According to mBEEF, Li2UN2 [P-3m1] has a net spin moment of 0.40 μB/atom.
At the HISS level, the (10-11) surface of Ta6Zn7 [R-3m] (4.3 Å film) shows a computed energy gap of 0.00 eV.
According to N12, MnCoAlB2 [Amm2] has an average DOS within approximately ±0.2 eV of the Fermi level of 0.571 states/eV per atom.
According to r2SCAN meta-GGA, nitrogen on the oxygen site in trigonal Ag₅Pb₂O₆ [P3̄1m] (1 in 12) has an average DOS within approximately ±0.4 eV of the Fermi level of 0.072 states/eV per atom.
At the GGA-PBEsol level, SrCrNiP2 [I-4m2] shows a lowest ω_opt(Γ) (< 0 if imaginary) of 113.7 cm^-1.
According to r2SCAN meta-GGA, a neutral zinc vacancy (site 1 of 3) in monoclinic Cu₆Zn₆In [C2/m] (26-atom cell) has an average DOS within approximately ±0.4 eV of the Fermi level of 0.260 states/eV per atom.
According to evGW0@r²SCAN, SrB2C2 [I4/mcm] has a computed energy gap of 0.92 eV.
At the GFN1-xTB (tight binding) level, SnSi4CGe4 [I-4m2] shows an average DOS within approximately ±0.4 eV of the Fermi level of 0.094 states/eV per atom.
According to PBE0, monoclinic LaY₅N₆ [C2/m] has a computed largest Eg near the Fermi energy of 1.705 eV and a computed energy gap between occupied and unoccupied states of 1.705 eV.
According to r²SCAN+D3(BJ), an atomically thin sheet of hexagonal Ni₂AsSe₂ [P6₃/mmc] (4 layers) has a cleavage energy Ecl of 0.65 J/m2.
According to HSE12s, hexagonal ScAgGa [P6̄m2] has an average DOS within approximately ±0.4 eV of the Fermi level of 0.500 states/eV per atom, a G_Hill of 52.28 GPa, a Young's modulus (Voigt–Reuss–Hill average) of 131.1 GPa, an elastic stiffness coefficient c11 of 185.9 GPa, an elastic stiffness coefficient c12 of 65.20 GPa and an elastic stiffness coefficient c13 of 47.67 GPa.
At the SevenNet-l3i5+D3(BJ) (machine-learned potential) level, a neutral lead vacancy (site 2 of 2) in rhombohedral LiInPb₂O₆ [R3] (30-atom cell, from the pure elements) shows an E_f of 8.56 eV.
According to DFT-LDA, the (112̄0) surface of rhombohedral ScCuOS [R3̄m] (3.6 Å film) has an electron affinity (EA) of 4.04 eV.
According to PBEsol+DMFT, rhombohedral RbCrF₆ [R3̄] has a largest persistent d-electron local moment in the paramagnet of 1.007 μB and a maximum short-time (τ = 0) d-shell moment of 1.668 μB.
At the PET-OMat-S (machine-learned potential) level, cubic TaTcIrAl [F4̄3m] shows a heat of formation of -0.72 eV/atom.
According to N12, the (010) surface of La2PtCuGe4 [Amm2] (4.3 Å film) (remark: doubtful: it includes the strain energy of another functional's geometry) has a surface energy of 1.12 J/m2.
According to HISS, the (001) surface of monoclinic KScTi₂O₆ [C2/c] (5.9 Å film) has a computed energy gap of 6.03 eV.
According to HSE06 hybrid DFT, neutral copper in an interstitial position in cubic Fr₂AgF₆ [Fm3̄m] (36-atom cell) (remark: doubtful: the cells may be in different spin or electronic states, so their differences needn't come from the stated change) has a total spin moment ms of the cell of 2.999 μB.
According to rev-vdW-DF2, an atomically thin sheet of monoclinic HfSnS₂Te₂ [P2/m] (2 layers) (remark: doubtful) has a work function Φ of 5.61 eV.
At the r2SCAN meta-GGA level, In substituting for Sn in SrSnF6 [Fm-3m] (1 in 4) shows a unit cell dimension a of 8.779 Å, an average bond length at the dopant site (6 nearest neighbors) of 2.033 Å and a volumetric strain based on volume per atom of 0.791 %.
At the HSE06 hybrid DFT level, hafnium on the zirconium site (site 2 of 2) in rhombohedral Zr₃V₂C₅ [R3̄m] (1 in 12) (remark: doubtful: the cells may differ in a second way, such as a distortion that only some of them made, so their differences needn't come from the stated change) shows an average DOS within approximately ±0.4 eV of the Fermi level of 0.153 states/eV per atom.
At the r²SCAN+D3(BJ) level, monoclinic ordered Zr₀.₂₅Ti₀.₇₅SSe [Cm] shows a density ρ of 4.330 g/cm3, an average distance from each atom to its closest neighbor of 2.478 Å, a unit cell dimension a of 24.73 Å, a b lattice parameter of 3.544 Å, a c of 6.131 Å and a conventional unit-cell parameter β of 104.3 °.
At the r2SCAN meta-GGA level, a neutral barium vacancy in cubic NaBaIrH₆ [F4̄3m] (72-atom cell) shows a total spin moment ms of the cell of 2 μB and a maximum spin magnetic moment on a single atom of 0.333 μB.
According to r²SCAN+rVV10, tetragonal Hf₁₃Re₂Te₁₀ [I4] (far pair) (remark: doubtful) has a pair binding energy (negative = bound) of 1.225 eV.
At the r2SCAN meta-GGA level, strontium on the potassium site in tetragonal KNa₂CrO₄ [I4̄2m] (1 in 4) shows an energy of substitution of -2.04 eV.
At the r2SCAN meta-GGA level, iron on the zinc site in tetragonal Cu₂ZnGaTe₄ [I4̄2m] (1 in 4) shows an average DOS within approximately ±0.4 eV of the Fermi level of 0.421 states/eV per atom, a degree of spin polarisation around EF of 5.96 %, a total spin moment ms of the cell of 3.655 μB and a maximum spin magnetic moment on a single atom of 3.507 μB.
According to r2SCAN meta-GGA, tungsten on the chromium site (site 1 of 2) in orthorhombic trichromium dicarbide (Cr₃C₂) [Cmcm] (1 in 18) has an average DOS within approximately ±0.4 eV of the Fermi level of 0.726 states/eV per atom.
According to HISS, a (101̄0) thin film of Rb₂AgRhCl₆ (about 12 Å thick (on the ordered crystal's own axes)) has a computed energy gap of 3.69 eV.
At the HSE06 hybrid DFT level, Co5NiAl6 [Immm] shows a computed energy gap of 0.00 eV.
According to r2SCAN meta-GGA, Pd substituting for V in WV2O6 [P42/mnm] (1 in 8) has an average DOS within approximately ±0.4 eV of the Fermi level of 0.330 states/eV per atom, a degree of spin polarisation around EF of 92.51 %, a total spin moment ms of the cell of 11 μB and a maximum spin magnetic moment on a single atom of 1.542 μB.
At the MACE-MPA-0+D3(BJ) (machine-learned potential) level, monoclinic ordered Hf₀.₂₅Zr₀.₇₅Cl₂ [Cm] shows an atomic volume of 22.9 Å³/atom.
At the r2SCAN meta-GGA level, Ni substituting for Si in chalcopyrite MgSiP2 [I-42d] (1 in 16) shows a total spin moment ms of the cell of 2 μB and a maximum spin magnetic moment on a single atom of 0.831 μB.